formula  space group  case  method  remark  result
C$_{14}$H$_4$Te$_{12}$  No. 2  at 1.5 GPa  r2SCAN+D3(BJ)  -  longest distance from H to its first shell of neighbours 1.087 Å; change in volume -8.124 %
Cu3Al  Pmmn  -  DFT (PBEsol)  -  volume 12.0 Å³ per atom
Cd$_2$Ni$_3$Cu$_3$  No. 47  -  r2SCAN+rVV10  -  density of states within about 0.2 eV of the Fermi level 0.481 states/eV per atom
Y$_2$SrS$_3$  No. 164  P3m1 order with 33% unlike pairs  DFT (PBEsol)  -  volume 22.0 Å³ per atom
NaNbO3  Pm-3m  at 2 GPa  r2SCAN meta-GGA  doubtful  hole mass (harmonic mean over directions) 1.579 m_e
VTi$_2$S$_2$Se$_4$  No. 156  -  HSE06+D3(BJ)  -  calculated band gap 0.00 eV
Al$_2$TiSc$_3$O$_9$  No. 164  -  MACE-MPA-0 (machine-learned potential)  -  formation energy -3.01 eV per atom
SnSi$_4$C  No. 156  -3% biaxial strain in the (0001) plane, other dimensions held  HSE06 hybrid DFT  -  density of states within about 0.4 eV of the Fermi level 0.197 states/eV per atom